Computed values

When Cd4Se2STe (space group Cm) is calculated with LAK, the hole mass (harmonic mean over directions) is 0.331 m_e.

When S at the N position in Sc3SnCN (space group P-3m1) (1 in 6) is calculated with HSE06 hybrid DFT, the density of states within about 0.4 eV of the Fermi level is 0.292 states/eV per atom.

When the (11-20) surface of Pt2Ga2Al (space group P-3m1) (12.7 Å film) is calculated with HSE06 hybrid DFT, the calculated band gap is 0.00 eV.

We ran DFT (PBEsol) on the (100) surface of CsGaP (space group Immm) (5.8 Å film) (remark: doubtful: the run may have ended in a false, metastable or unconverged electronic or spin state) and found that its density of states within about 0.2 eV of the Fermi level is 0.848 states/eV per atom.